Calculated properties

hydroxyl-covered monoclinic HfO2(001) with a bridging OH density of 7.6 × 10¹⁴ cm⁻², C atom (bonded to 3 H and C) of intact adsorbed acetic acid, coverage 0.95 × 10¹⁴ cm⁻² by PBEsol ΔSCF on r2SCAN+rVV10 geometries (remark: its lab check passed, but had no case like this; at best metastable, as a reacted form is lower) => C 1s binding energy (referenced to the vacuum level of the adsorbate-free surface, calibrated to one measured line) 291.08 eV